formula, symmetry, system, theory, result
Ni3Ca2Si2, "C2/m, no. 12", -, DFT-r2SCAN, nearest neighbours (Ni–Si) 2.25 Å; nearest neighbours (Ca–Ni) 2.94 Å
PdSbS, Pca21, -, DFT-r2SCAN, wavelength (dip in reflectance) 480 nm; reflectance (dip in reflectance) 42 %
Cd3NaRb4F12, "Im-3m, no. 229", -, DFT-r2SCAN, interband ε2 (3 eV) 0.01; interband ε2 (5 eV) 0.00
Ba10Sb4O3, "I4/mmm, no. 139", Sb-121 Moessbauer spectrometry, r2SCAN+rVV10, mean isomer shift against InSb 1.30 mm/s
C16H12CdO5, "P2/c, no. 13", -, r2SCAN+rVV10, "electrons per atom (filled shells, Cd 4d) 10; band centre from the valence band top (filled shells, Cd 4d) -7.17 eV; electrons per atom (filled shells, H 1s) 0.6; band centre from the valence band top (filled shells, H 1s) -6.28 eV; electrons per atom (filled shells, C 2p) 2.7; band centre from the valence band top (filled shells, C 2p) -5.11 eV"
Al3Ni12Si, "P4/mmm, no. 123", -, DFT-r2SCAN, states at the Fermi level per eV per atom of its element (Ni 3d) 0.67; states at the Fermi level per eV per atom of its element (Al 3p) 0.14; states at the Fermi level per eV per atom of its element (Si 3p) 0.18
PaScI6, "C2/m, no. 12", -, r2SCAN+rVV10, volume 40 Å³/atom
Gd3Ag2Al7, R-3m, -, DFT-r2SCAN, net magnetic moment 1.8 μB/atom
NbTiGe, "P4/nmm, no. 129", -, DFT-r2SCAN, colour CIELAB (L*) 76; colour CIELAB (a*) 2; colour CIELAB (b*) -2; colour CIELAB (C*) 3
Ag3Rb2FrP2, "R-3m, no. 166", -, r2SCAN+rVV10, electron mass (in the ab plane) 0.30 m_e; electron mass (along c) 0.47 m_e
BaAgAuSb2, I-4m2, -, r2SCAN+rVV10, resistivity times mean free path along worst axis 43.1 ×10⁻¹⁶ Ω m²
NaErO2, R-3m, -, DFT-r2SCAN, electron density of states mass 0.41 m_e; effective density of conduction states at 300 K 6.6e+18 per cm³; distance to the next conduction band 2.17 eV; hole mass 2.7 m_e; hole density of states mass 7.4 m_e; effective density of valence states at 300 K 5e+20 per cm³